Cl-terminated α-cristobalite SiO2(101) (4.9 Cl nm⁻²), etch step (*O)3SiCl + HCl(g) → (*O)2SiCl2 + *OH (HCl breaking the Si-O back bond), simulation cell of 1.63 nm²
functional: r2SCAN+rVV10
Si-Cl distance at the transition state (a bond that the reaction forms): 2.19 Å
O-H distance at the transition state (a bond that the reaction forms): 0.99 Å
chlorine–hydrogen separation in the transition state for the bond that breaks: 2.03 Å
silicon–oxygen separation in the transition state for the bond that breaks: 2.00 Å